Calculations on sinoite (disilicon dinitride oxide) ((010) biaxial strain, ε = +1.2%) with DFT-PBEsol yield a calculated smallest valence-to-conduction band gap at the same k-point of 4.725 eV.

Calculations on Cd$_4$SeTe$_3$ [No. 156] ((0001) biaxial strain, ε = -2%) with DFT-PBE yield a calculated smallest valence-to-conduction band gap at the same k-point of 0.253 eV.

With PBE0@PBE, we obtain for NaLaHf$_2$O$_6$ [No. 123] a calculated smallest valence-to-conduction band gap at the same k-point of 6.268 eV.

With GW (G₀W₀@PBE), we obtain for YGaN$_2$ [No. 115] (using the InGaN$_2$ cell parameters) a calculated smallest valence-to-conduction band gap at the same k-point of 2.740 eV.